Calculated properties

Si2 Ta2 Ti1 Zr1 in Amm2 (pressure: 12 GPa) was studied in r²SCAN, where its lattice constant a equals 4.354 Å, its b lattice parameter equals 3.597 Å, its lattice parameter c equals 12.08 Å, its mass per unit volume equals 9.776 g/cm³, its average nearest-neighbor distance equals 2.565 Å and its shortest Si nearest-neighbour distance equals 2.513 Å.